crystal & symmetry & system & theory & remark & result \\
\hline
4H-carborundum & - & Ti–Be complex (TiSi–BeSi), 4H, Q = -1, total spin S = 1/2, one h and one k Si site, approximate C1 site symmetry & DD-PBE0 on HSE06 geometries & - & net spin magnetization summed over all Be sites 0.05 electrons; net spin magnetization summed over all C sites 0.88 electrons; net spin magnetization summed over all Si sites 0.05 electrons; net spin magnetization summed over all Ti sites 0.02 electrons \\
β-Ga2O3 & C2/m & Mn on Ga's site, octahedral Ga site, neutral, 4 unpaired electrons, 1e20 defects/cm³ & HSE06 (partly with r2SCAN force constants) + T-matrix and Boltzmann transport & the same calculation in r2SCAN missed its lab check; leaves out scattering by the defect's spin or reorientation & average phonon-defect scattering rate at 1.5 THz 1.6 ns⁻¹; average phonon-defect scattering rate at 2 THz 5.6 ns⁻¹; average phonon-defect scattering rate at 3 THz 13 ns⁻¹; average phonon-defect scattering rate at 4 THz 20 ns⁻¹; average phonon-defect scattering rate at 6 THz 24 ns⁻¹ \\
TiSi & Pnma & K migration by the vacancy mechanism, on Si's site, paired with a vacancy of Si, axes b < c < a & optB86b-vdW on r2SCAN geometries & the same calculation in r2SCAN missed its lab check; an upper bound & diffusion activation energy at constant vacancy concentration 0.72 eV \\
gaseous Ir(iPr-amd)(C2H4)⁺ & - & cation of: (N,N'-diisopropylacetamidinato)(ethylene)iridium & ωB97M-V//ωB97X-D3(BJ) & - & 2S+1 (ground state) 2 \\
bare rutile SnO2(110) & - & ordered monolayer of the sulfonic acid C18H38O3S (R-SO3H → RSO3* + H*, R = octadecyl, H* on a surface anion) & BEEF-vdW on rev-vdW-DF2 geometries & not checked against measurements; sensitive to the slab's thickness; a small difference, which magnifies errors & ΔE$_{rxn}$ per additional molecule for a coverage change from 2.33 to 3.11 nm⁻² (exothermic if negative) -1.8 eV \\
the aqueous oxidation of the Ga-As bond of Ga(OH)2(H2O)-AsH2 (a cluster model of GaAs) by Cl2 & - & 3 further explicit waters, etchant at 1 mol/L, multistep oxidation & PBE0-D3(BJ)/SMD//B3LYP-D4 & this method missed its lab check; rough, as its top isn't a saddle; the metal has fewer neighbors than in many solids, so may react far more easily than its film; the metal may hold too few waters; ωB97M-V's barriers on metals are below measured ones & Gibbs energy of activation at 25 °C taken as the largest increase from the reactants or any preceding minimum 12.5 kJ mol⁻¹; log10 k (Eyring, per bond, k in s⁻¹, 25 °C, 1 M etchant) 10.6 \\
Co_2 on low-temperature (α) cristobalite SiO$_2$(101), 4.9 Cl·nm⁻² & - & most stable configuration found, no reaction with the surface & rev-vdW-DF2 & the same calculation in r2SCAN+rVV10 missed its lab check; an atom lies within the surface; includes the cost of raising sunken adatoms to the surface; rests on an intact structure that is metastable against reacting with the surface & energy gain per atom on clustering of isolated adatoms (positive if clustering is favorable) 0.56 eV; dissociation energy for loss of one atom as an isolated adatom 1.11 eV \\
hydroxylated α-Al2O3(0001), with 5.1 terminal OH and 5.1 bridging OH per nm² & - & surface Al atom (bonded to 4 O, and to O of the adsorbate; 1.6 Å below the adsorbate-free surface's top heavy atom) beside intact adsorbed acetic acid, coverage 0.73 per nm² & PBEsol ΔSCF on r2SCAN+rVV10 geometries & its calibration, in a metal, may not carry over; a bond of the surface opens & binding energy E$_b$ of the aluminum 2p3/2 level with respect to the vacuum level of the surface without adsorbates (calibrated to one measured line) 80.20 eV \\
amorphous ternary oxide containing gallium and zinc in a mole ratio of 2 to 1 & - & O atom (bonded to 2 Ga and 1 Zn; 2.54 Å from the defect) at interstitial H (charge -1; as a hydroxyl; nearest metals Ga at 2.3 Å, Zn at 2.4 Å, Ga at 2.5 Å, Ga at 2.5 Å and Zn at 2.7 Å) & r2SCAN & such values missed their lab check; a learned potential made the glass; metals trap two of the electrons; includes a lasting rearrangement of the glass & ¹⁷O quadrupole coupling constant (C_Q) 5.27 MHz; η (EFG) 0.29 \\
HfZrO4 & Pc & Ta on Hf's site next to Y on Hf's site, polar orthorhombic phase, Hf and Zr in alternate (001) planes, charge +1, spin 1/2, about C1 symmetry, nucleus: Hf with 7 O at 2.09 to 2.28 Å, 2.12 Å from the atom with the most spin & DD-PBE0 on HSE06 geometries & a lower, rearranged state exists; the isotropic part lacks core polarization & Hf-177 isotropic HFCC -15.8 MHz; axial part (A∥ − A$_{iso}$)/2 of the ¹⁷⁷Hf hyperfine tensor -0.47 MHz \\
monoclinic zirconium oxide & P2$_1$/c & Zr-site Ni (NiZr), total magnetic moment 2 μB for q = +2 and 1 μB for q = +1, metastable configuration at q = +1 & HISS & the same atoms are lower as another defect; such values missed their lab check & luminescence band width at 0 K for capture of an electron by the defect with charge +2 0.58 eV \\
HfO$_2$:La (Pca2₁, 6.25% cation-site substitution, 1.56% of O sites vacant for charge balance) & - & film orientation (111), -1% biaxial strain, single quasi-random Hf$_{30}$La$_2$O$_{63}$ supercell, lowest unconstrained path located for switching 32 formula units & HSE06 on r2SCAN+rVV10 geometries & - & theoretical band-gap energy (at the transition state) 5.14 eV \\
wurtzite beryllium monoxide & - & H–B complex ($\mathrm{H_{i}}$–$\mathrm{B_{Be}}$), charge -2, atom: Be with 3 O at 1.56 to 1.71 Å, 1 B at 1.85 Å and 1 Be at 2.09 Å, 1.9 Å from the defect & r2SCAN ΔSCF & such values missed their lab check, which had only other elements & ΔE$_B$(Be 1s) relative to the perfect crystal -3.28 eV \\
pristine (10$\bar{1}$0) face of AlN & - & ordered monolayer of the thiol C12H10S (R-SH → RS* + H*, R = biphenyl-4-yl, H* on a surface anion), surface density 3.24 molecules per nm², 1 in each cell & rev-vdW-DF2 & this kind of calculation missed its lab check; such tilts were far too large & tail-group tilt (from surface normal) 46 deg \\
amorphous CaMgSi2O6 & - & reaction Ca-O + NH3 → Ca-NH2 + H-O of one molecule with one Ca-O bond, at the bond with the lowest transition state found & r2SCAN+rVV10 & barely checked against measurements; a learned potential made the glass; probably about 0.2 eV too low, to judge by coupled cluster on molecules; the search is unsure in glasses with a metal; the attacked bond doesn't fully break; includes the molecule's move from another atom, where it may react more easily & activation energy E$_a$ from the lowest-energy pre-reaction state at the bond 1.09 eV \\
amorphous HfOF2 & - & reaction Hf(TMEDA)* + 4 F* → Hf vacancy + HfF4(TMEDA)(g) (TMEDA = tetramethylethylenediamine) at a top Hf atom (originally bonded to 6 F), 1.39 nm² cell & rev-vdW-DF2//r2SCAN+rVV10 & not checked against measurements; one site of one small amorphous model & energy change on desorption of the etch product 2.27 eV \\
Cl on O's site in amorphous In-Ga-Zn oxide (In:Ga:Zn = 3:1:1) & - & at an O site originally bonded to In at 2.10 Å, In at 2.18 Å, In at 2.23 Å, In at 2.40 Å, Fermi level at the conduction band minimum, against ½Cl2 and ½O2 & HSE06 & a learned potential made the glass; not checked against measurements; one site in one model; includes a lasting rearrangement of the glass & defect formation energy, q = +1 0.99 eV \\
initially clean GaAs(110) with 6.7 adsorbed HCl molecules per nm² & - & removal of one surface atom as GaCl(g), periodic surface cell, 1.35 nm² in area & rev-vdW-DF2//r2SCAN+rVV10 & not checked against measurements; a rebuilt layer, which a real surface needn't reach; an upper bound & energy of removal at the most favourable site found, using surface ligands where any are needed 1.69 eV \\
interstitial O near the interface of Al2O3 on 4H-SiC(0001) & - & 5.0 Å into the 4H-SiC from interface 2, the C face, (000-1), of 4H-SiC against Al2O3, bonded to 1 C + 2 Si at charge +2, bonded to 3 Si at charge -2 & TASK & one site in one model; the same calculation in HSE06 missed its lab check & effective correlation energy U_eff at charge state +1 0.27 eV \\
clean anatase-TiO$_2$(101) slab & - & C atom (bonded to 3 H and Al; C-Al 1.97 Å) of intact adsorbed AlMe2Cl, adsorbate coverage of 0.86 per nm² & PBEsol ΔSCF on r2SCAN+rVV10 geometries & its lab check passed, but had no case like this & binding energy E$_b$ of the carbon 1s level with respect to the vacuum level of the surface without adsorbates (calibrated to one measured line) 288.37 eV \\
HfO$_2$(001) (monoclinic, clean surface) & - & surface Hf atom (bonded to 6 O; 0.9 Å below the adsorbate-free surface's top heavy atom) beside reacted Cl2 (split into Cl (on Hf) and Cl (on O)), adsorbate coverage of 0.95 per nm² & PBEsol ΔSCF on r2SCAN+rVV10 geometries & its lab check passed, but had no case like this; the surface is metastable, as it has a lower form; its calibration, in a metal, may not carry over; other products may be lower; less sure for a transition metal in a compound & binding energy E$_b$ of the hafnium 4f7/2 level with respect to the vacuum level of the surface without adsorbates (calibrated to one measured line) 21.68 eV \\
a-InGaZnO (In:Ga:Zn = 5:1:3) & - & In atom (bonded to 5 O; to 6 O without the defect; 2.68 Å from the defect) at an O vacancy with one H 2.5 Å away (charge -1; as H on metal; the missing O was bonded to 3 In and 1 Zn; the metals nearest to the vacant site are In at 1.6 Å, In at 1.8 Å, Zn at 2.7 Å, In at 2.7 Å and In at 3.3 Å) & HSE06 on r2SCAN geometries & such values missed their lab check, which had only other elements; a learned potential made the glass; metals trap two of the electrons, and in HSE06 such forms are almost never as stable as charge +1 & ¹¹⁵In quadrupole coupling C_Q (eQV_zz/h) -251 MHz \\
[Ge(H$_2$PO$_4$)(H$_2$O)$_3$]⁺ in aqueous solution & - & seesaw, singlet, ligand bound by 1 phosphoryl O, protonated at phosphoryl O ×2; ligand, in any protonation state: phosphate & ωB97M-V/SMD//B3LYP-D4 with no outer waters & - & highest occupied orbital eigenvalue ε$_H$ -10.488 eV; LUMO eigenvalue (state may have diffuse character) 0.689 eV; solvation energy ΔE$_{solv}$ in implicit solvent -354.3 kJ mol⁻¹; electric dipole moment with respect to the center of mass 11.08 D \\
gaseous SrCl2 & - & name: strontium dichloride & G0W0@ωB97X-D3(BJ)//ωB97X-D3(BJ) & - & binding energy of occupied level 1 counted down from the HOMO, degenerate levels counted once 10.7 eV \\